crystal, space group, case, method, remark, result
Zr₃Bi₂Ga, "Cmcm, #63", -, PET-OMAD-S (machine-learned potential), -, modulus of rigidity (Hill average) 38.22 GPa; E_Hill 100.7 GPa; ν_VRH 0.318; longitudinal sound velocity vl (polycrystalline) 3.953 km s⁻¹; isotropic aggregate VS 2.042 km s⁻¹; θD from the mean sound velocity 239.4 K
Zr₄SiCdC₂, "P6̄m2, #187", -, PET-MAD-S 1.6 (machine-learned potential), -, modulus of rigidity (Hill average) 51.30 GPa; E_Hill 134.8 GPa; second-order elastic constant C11 211.2 GPa; second-order elastic constant C12 73.91 GPa; second-order elastic constant C13 83.07 GPa; second-order elastic constant C33 186.7 GPa
SnPb₂Se₃, "P3̄m1, #164", -, DFT-LDA, -, modulus of rigidity (Hill average) 35.21 GPa; E_Hill 88.06 GPa; second-order elastic constant C11 103.6 GPa; second-order elastic constant C12 28.14 GPa; second-order elastic constant C13 44.80 GPa; second-order elastic constant C33 87.09 GPa
RbPbBi, "P6₃mc, #186", -, DFT (PBEsol), -, modulus of rigidity (Hill average) 9.48 GPa; E_Hill 24.35 GPa; second-order elastic constant C11 32.66 GPa; second-order elastic constant C12 15.80 GPa; second-order elastic constant C13 12.23 GPa
ScGaTa2O8, Cm, -, MACE-MPA-0 (machine-learned potential), -, modulus of rigidity (Hill average) 55.96 GPa; E_Hill 150.3 GPa; ν_VRH 0.343; longitudinal sound velocity vl (polycrystalline) 6.144 km s⁻¹; isotropic aggregate VS 3.004 km s⁻¹; θD from the mean sound velocity 422.0 K
MgCd₂Zn₄Te₇, "R3m, #160", -, PET-OMat-S+D3(BJ) (machine-learned potential), -, modulus of rigidity (Hill average) 16.28 GPa; E_Hill 43.32 GPa; second-order elastic constant C11 67.31 GPa; second-order elastic constant C12 31.27 GPa; second-order elastic constant C13 27.09 GPa; second-order elastic constant C33 79.41 GPa
In6N3PAs2, P3m1, P3m1 order with 17% unlike pairs, PET-MAD-S 1.6 (machine-learned potential), -, modulus of rigidity (Hill average) 33.47 GPa; E_Hill 88.70 GPa; second-order elastic constant C11 129.7 GPa; second-order elastic constant C12 59.52 GPa; second-order elastic constant C13 57.05 GPa; second-order elastic constant C33 156.5 GPa
NbMoSi3C5, R3m, -, SevenNet-l3i5 (machine-learned potential), -, modulus of rigidity (Hill average) 68.05 GPa; E_Hill 183.3 GPa; second-order elastic constant C11 341.1 GPa; second-order elastic constant C12 146.5 GPa; second-order elastic constant C13 121.6 GPa; second-order elastic constant C33 337.7 GPa
Zn₃CuO, "Pm3̄m, #221", constrained to the Ni₃CuO lattice, PET-OMat-S (machine-learned potential), -, modulus of rigidity (Hill average) 37.19 GPa; E_Hill 105.6 GPa; second-order elastic constant C11 287.1 GPa; second-order elastic constant C12 184.1 GPa; second-order elastic constant C44 29.83 GPa; ν_VRH 0.419
CrFe₃N₄, "Pc, #7", -, MACE-MPA-0 (machine-learned potential), -, modulus of rigidity (Hill average) 28.28 GPa; E_Hill 77.22 GPa; ν_VRH 0.365; longitudinal sound velocity vl (polycrystalline) 4.700 km s⁻¹; isotropic aggregate VS 2.166 km s⁻¹; θD from the mean sound velocity 343.2 K
CuAl₃P₂Te₂, "P4̄m2, #115", -, vdW-DF-cx, -, modulus of rigidity (Hill average) 30.59 GPa; E_Hill 79.80 GPa; second-order elastic constant C11 119.1 GPa; second-order elastic constant C12 34.45 GPa; second-order elastic constant C13 53.44 GPa
NbCo₈, "I4/mmm, #139", -, SevenNet-l3i5 (machine-learned potential), -, modulus of rigidity (Hill average) 73.38 GPa; E_Hill 195.1 GPa; second-order elastic constant C11 312.7 GPa; second-order elastic constant C12 73.94 GPa; second-order elastic constant C13 170.8 GPa; second-order elastic constant C33 270.0 GPa
YZn₄Ga₂, "Cmmm, #65", at p = 5 GPa, PET-OMat-S (machine-learned potential), -, modulus of rigidity (Hill average) 45.03 GPa; E_Hill 117.2 GPa; ν_VRH 0.301; longitudinal sound velocity vl (polycrystalline) 4.735 km s⁻¹; isotropic aggregate VS 2.527 km s⁻¹; θD from the mean sound velocity 330.3 K
Sc₂AlSb, "Cmcm, #63", constrained to the Sc₂SnSb lattice, MACE-MPA-0 (machine-learned potential), -, modulus of rigidity (Hill average) 31.87 GPa; E_Hill 79.49 GPa; ν_VRH 0.247; longitudinal sound velocity vl (polycrystalline) 4.862 km s⁻¹; isotropic aggregate VS 2.818 km s⁻¹; θD from the mean sound velocity 319.8 K
MgLi₂SnS₄, "I4̄2m, #121", -, DFT (PBEsol), -, modulus of rigidity (Hill average) 15.80 GPa; E_Hill 41.98 GPa; second-order elastic constant C11 56.17 GPa; second-order elastic constant C12 40.99 GPa; second-order elastic constant C13 32.49 GPa
HfV₂C₂, "Immm, #71", -, PET-MAD-S 1.6 (machine-learned potential), -, modulus of rigidity (Hill average) 108.5 GPa; E_Hill 270.3 GPa; ν_VRH 0.245; longitudinal sound velocity vl (polycrystalline) 6.207 km s⁻¹; isotropic aggregate VS 3.606 km s⁻¹; θD from the mean sound velocity 518.8 K
CdGa₂O₄, "R3m, #160", -, DFT (PBEsol), -, modulus of rigidity (Hill average) 52.40 GPa; E_Hill 142.4 GPa; second-order elastic constant C11 254.2 GPa; second-order elastic constant C12 128.6 GPa; second-order elastic constant C13 116.7 GPa
C₂₂H₁₂O₄, "P1̄, #2", -, rVV10, doubtful: the cell isn't fully relaxed, modulus of rigidity (Hill average) 5.46 GPa; E_Hill 14.47 GPa; ν_VRH 0.325
In₄GaN₄Bi, "R3m, #160", -, SevenNet-0 (machine-learned potential), -, modulus of rigidity (Hill average) 20.54 GPa; E_Hill 55.91 GPa; second-order elastic constant C11 113.9 GPa; second-order elastic constant C12 58.05 GPa; second-order elastic constant C13 42.47 GPa; second-order elastic constant C33 95.37 GPa
CeInOSe2, P4/nmm, -, MACE-MPA-0 (machine-learned potential), -, modulus of rigidity (Hill average) 30.29 GPa; E_Hill 78.06 GPa; ν_VRH 0.288; longitudinal sound velocity vl (polycrystalline) 3.998 km s⁻¹; isotropic aggregate VS 2.181 km s⁻¹; θD from the mean sound velocity 257.0 K
PbBi₂HfO₆, "R3, #146", -, DFT (PBEsol), doubtful: the cell is unstable against strain in DFT, modulus of rigidity (Hill average) 16.08 GPa; E_Hill 45.46 GPa; second-order elastic constant C11 158.5 GPa; second-order elastic constant C12 136.7 GPa; second-order elastic constant C13 64.76 GPa; second-order elastic constant C33 73.81 GPa
Fe6Cu3PdIr2, P4/mmm, -, PET-OMat-S (machine-learned potential), -, modulus of rigidity (Hill average) 84.09 GPa; E_Hill 213.6 GPa; second-order elastic constant C11 300.0 GPa; second-order elastic constant C12 51.69 GPa; second-order elastic constant C13 121.6 GPa; second-order elastic constant C33 204.6 GPa
Cs₄RbAuO₂Te, "P4/mmm, #123", -, SevenNet-0 (machine-learned potential), -, modulus of rigidity (Hill average) 6.63 GPa; E_Hill 17.41 GPa; second-order elastic constant C11 27.64 GPa; second-order elastic constant C12 6.54 GPa; second-order elastic constant C13 10.16 GPa; second-order elastic constant C33 32.12 GPa
PdLi₈, "I4/mmm, #139", -, MACE-MPA-0 (machine-learned potential), -, modulus of rigidity (Hill average) 9.20 GPa; E_Hill 24.36 GPa; second-order elastic constant C11 40.22 GPa; second-order elastic constant C12 8.68 GPa; second-order elastic constant C13 19.90 GPa; second-order elastic constant C33 31.14 GPa